First-principles data

Within r²SCAN, the CSL Σ=3 asymmetric tilt boundary in fcc Rh, with (221̄) of one grain facing (001) of the other and a common [11̄0] tilt axis is found to have a nearest-neighbor Rh-Rh distance (shortest) of 2.57 Å.